Crystal  Symmetry  Case  Theory  Energy difference ΔE with respect to the unstrained lattice [meV/atom]  Uniaxial normal stress (compression negative) [GPa]
CoNi3Si8  Pm-3m  -0.75% uniaxial strain along [110]  GFN1-xTB (tight binding)  0.152  -0.498